Simulation summary

DFT-HSE06 run on Ga8 Ge1 Pt6 (space group R-3) (remark: doubtful: it includes the strain energy of another functional's geometry) finished: enthalpy of formation = -0.70 eV atom⁻¹
r2SCAN+D3(BJ) run on Te2 W1 (space group Pmn21) finished: enthalpy of formation = -0.11 eV atom⁻¹ [experiment: formation enthalpy = -38 kJ/mol (single crystal, 298.15 K, fluorine combustion calorimetry)]